First-principles data

HSE06 predicts that an atomically thin sheet of ordered Cd0.5Hg0.5Br2 (on the lattice of CdHgCl4) has an IP of 7.7 eV. rSCAN predicts that a sheet of As2Se3 has an IP of 5.5 eV. HSE06 predicts that an atomically thin sheet of indium(II) sulfide has an IP of 6.9 eV. HSEsol predicts that an atomically thin sheet of stannic selenide (on the lattice of SnS2) has an IP of 6.1 eV. LDA+U predicts that an atomically thin sheet of NiClI (-1% biaxial strain in its plane) (remark: doubtful) has an IP of 6.1 eV. HSEsol predicts that an atomically thin sheet of platinum(IV) selenide has an IP of 6.2 eV. PBE predicts that an atomically thin sheet of PtSnS4 (+2% biaxial strain in its plane) has an IP of 6.3 eV. PBE gives a sheet of WTe2 an IP of 4.7 eV. PBEsol predicts that an atomically thin sheet of SnGeBi4Te8 has an IP of 4.9 eV. PBE predicts that a sheet of HfZrSe4 has an IP of 5.5 eV. PBE predicts that a sheet of InSb3Se4Te2 (on the lattice of BiSb3Se4Te2) (remark: doubtful) has an IP of 5.4 eV. LAK gives a sheet of WMoS4 (on the lattice of WMoSe4) an IP of 5.8 eV.